crystal & space group & system & functional & remark & result \\
\hline
BaLi2MnO8V2 & #147 & neutral Li interstitial (Li_i), cell size N_atoms = 42 & vdW-DF2 & - & net magnetic moment of the simulation cell (spin only) 15.98 μ_B; maximum site-projected spin moment 4.409 μ_B \\
scheelite-type calcium molybdenum oxide & #88 & substitutional Ta impurity at the Ca site (Ta_Ca), 1-in-4 replacement & DFT-PBEsol & doubtful: the moment doesn't fit the electron count, so bands are partly filled on this k-mesh & net magnetic moment of the simulation cell (spin only) 2.695 μ_B; maximum site-projected spin moment 0.557 μ_B \\
H4MnAs3NS6 & R3 & O substituting for N, 1 in 4 & DFT-r2SCAN & - & net magnetic moment of the simulation cell (spin only) 19 μ_B; maximum site-projected spin moment 4.407 μ_B \\
CsSb2TlZn2 & #164 & neutral Zn-site vacancy (V_Zn), cell size N_atoms = 24 & SCAN+rVV10 & doubtful: the moment doesn't fit the electron count, so bands are partly filled on this k-mesh & net magnetic moment of the simulation cell (spin only) 0.778 μ_B; maximum site-projected spin moment 0.092 μ_B \\
chalcostibite copper antimony disulphide & - & substitutional Ti impurity at the Cu site (Ti_Cu), 1-in-8 replacement & N12 & doubtful & net magnetic moment of the simulation cell (spin only) 0.111 μ_B; maximum site-projected spin moment 0.070 μ_B \\
CaMnC2O6 & R-3 & Fe substituting for Mn, 1 in 4 & PBEsol+SOC & - & net magnetic moment of the simulation cell (spin only) 19 μ_B; maximum site-projected spin moment 4.487 μ_B; max. abs. orbital moment on a single atom 0.620 μ_B \\
Pb8S3Se4Te & #123 & substitutional Cl impurity at the Se site (Cl_Se) (site 2 of 2), 1-in-8 replacement & MS1 & doubtful & net magnetic moment of the simulation cell (spin only) 0.126 μ_B; maximum site-projected spin moment 0.018 μ_B \\
RuAl2 & Fddd & Ca substituting for Ru, 1 in 8 & DFT-PBEsol & doubtful & net magnetic moment of the simulation cell (spin only) 0.154 μ_B; maximum site-projected spin moment 0.015 μ_B \\
Cd3HgS2Te2 & #160 & substitutional Bi impurity at the Te site (Bi_Te) (next to 1 Cd and 3 Hg), 1-in-8 replacement & DFT-PBEsol & doubtful: the moment doesn't fit the electron count, so bands are partly filled on this k-mesh & net magnetic moment of the simulation cell (spin only) 0.630 μ_B; maximum site-projected spin moment 0.129 μ_B \\
Mg2BiAsO6 & Cmcm & P substituting for O (3-fold site), 4.17% P & BEEF-vdW & - & net magnetic moment of the simulation cell (spin only) 1 μ_B; maximum site-projected spin moment 0.324 μ_B \\
Br12Ca2HfTh & #25 & neutral Br-site vacancy (V_Br) (site 3 of 8), cell size N_atoms = 32 & rVV10 & - & net magnetic moment of the simulation cell (spin only) 1 μ_B; maximum site-projected spin moment 0.232 μ_B \\
K3PtH5 & P4/mbm & Li substituting for Pt, 1 in 4 & DFT (LDA) & - & net magnetic moment of the simulation cell (spin only) 1 μ_B; maximum site-projected spin moment 0.063 μ_B \\
LiH2N & - & Ni substituting for Li in a sheet, 25% Ni & DFT (LDA) & - & net magnetic moment of the simulation cell (spin only) 1 μ_B; maximum site-projected spin moment 0.884 μ_B \\
Al4GaInP6 & #156 & neutral P-site vacancy (V_P) (site 4 of 6), cell size N_atoms = 48 & r²SCAN+D4 & doubtful: the moment doesn't fit the electron count, so bands are partly filled on this k-mesh & net magnetic moment of the simulation cell (spin only) 0.778 μ_B; maximum site-projected spin moment 0.073 μ_B \\
Sr3SiO & Pnma & P substituting for O, 25% P & DFT-r2SCAN & doubtful: the moment doesn't fit the electron count, so bands are partly filled on this k-mesh & net magnetic moment of the simulation cell (spin only) 0.644 μ_B; maximum site-projected spin moment 0.097 μ_B \\
akimotoite (magnesium metasilicate) & #148 & substitutional Fe impurity at the Si site (Fe_Si), 25% Fe doping & AM05 & - & net magnetic moment of the simulation cell (spin only) 1.999 μ_B; maximum site-projected spin moment 1.738 μ_B \\
CrO5P & - & substitutional N impurity at the P site (N_P) in a sheet, 1-in-4 replacement & r²SCAN+rVV10 & - & net magnetic moment of the simulation cell (spin only) 4 μ_B; maximum site-projected spin moment 0.865 μ_B \\
Al3AsIn4P6 & #160 & neutral In-site vacancy (V_In) (site 2 of 4), cell size N_atoms = 42 & DFT-r2SCAN & doubtful & net magnetic moment of the simulation cell (spin only) 0.250 μ_B; maximum site-projected spin moment 0.090 μ_B \\
CrO4ScZn & #74 & neutral Sc-on-Zn antisite defect (Sc_Zn), cell size N_atoms = 28 & vdW-DF-C09 & doubtful & net magnetic moment of the simulation cell (spin only) 0.004 μ_B; maximum site-projected spin moment 2.865 μ_B \\
Br2CrFIn & #123 & neutral In-site vacancy (V_In), cell size N_atoms = 30 & DFT-HSE06 & - & net magnetic moment of the simulation cell (spin only) 23 μ_B; maximum site-projected spin moment 3.260 μ_B \\
alpha-cristobalite germanium oxide & #92 & substitutional H impurity at the O site (H_O), 1-in-16 replacement & DFT (LDA) & - & net magnetic moment of the simulation cell (spin only) 1 μ_B; maximum site-projected spin moment 0.427 μ_B \\
CuI (cuprous iodide) & - & neutral I-on-Cu antisite defect (I_Cu) in a sheet, cell size N_atoms = 36 & DFT (LDA) & doubtful: the moment doesn't fit the electron count, so bands are partly filled on this k-mesh & net magnetic moment of the simulation cell (spin only) 0.927 μ_B; maximum site-projected spin moment 0.267 μ_B \\
In2NP & #156 & neutral In-site vacancy (V_In) (site 4 of 6), cell size N_atoms = 36 & DFT-PBEsol & doubtful: the moment doesn't fit the electron count, so bands are partly filled on this k-mesh & net magnetic moment of the simulation cell (spin only) 1.175 μ_B; maximum site-projected spin moment 0.453 μ_B \\
MgZn3S4 & P3m1 & Br substituting for S (site 7 of 8), 1 in 24 & HLE16 & doubtful: the moment doesn't fit the electron count, so bands are partly filled on this k-mesh & net magnetic moment of the simulation cell (spin only) 0.751 μ_B; maximum site-projected spin moment 0.034 μ_B \\
VMoO5 & P4/n & Fe substituting for Mo, 1 in 4 & HSE12 & - & net magnetic moment of the simulation cell (spin only) 4 μ_B; maximum site-projected spin moment 3.881 μ_B \\
beta-BiI & C2/m & neutral I vacancy (site 1 of 2), 24-atom cell & rev-vdW-DF2 & doubtful & net magnetic moment of the simulation cell (spin only) 0.497 μ_B; maximum site-projected spin moment 0.072 μ_B \\
Ni2CuAl & R-3m & Si substituting for Al, 25% Si & DFT (LDA) & doubtful & net magnetic moment of the simulation cell (spin only) 0.063 μ_B \\
juangodoyite C2CuNa2O6 & #14 & substitutional Pb impurity at the Na site (Pb_Na), 1-in-8 replacement & DFT-PBEsol & - & net magnetic moment of the simulation cell (spin only) 3 μ_B; maximum site-projected spin moment 0.533 μ_B \\
CaV2O6 (calcium metavanadate) & #12 & substitutional Cr impurity at the vanadium site (Cr_V), 16.7% Cr doping & WC & - & net magnetic moment of the simulation cell (spin only) 1 μ_B; maximum site-projected spin moment 0.882 μ_B \\
Cs2HgK2Sb2 & #166 & substitutional Ag impurity at the Hg site (Ag_Hg), 1-in-4 replacement & BEEF-vdW & - & net magnetic moment of the simulation cell (spin only) 0.999 μ_B; maximum site-projected spin moment 0.108 μ_B \\
Br2Cl4Cs2S & #139 & substitutional Se impurity at the Br site (Se_Br), 1-in-8 replacement & r²SCAN+rVV10 & - & net magnetic moment of the simulation cell (spin only) 1 μ_B; maximum site-projected spin moment 0.453 μ_B \\
Cu2MnGeS4 & I-42m & Hg substituting for Cu, 1 in 8 & AM05 & - & net magnetic moment of the simulation cell (spin only) 19 μ_B; maximum site-projected spin moment 4.162 μ_B \\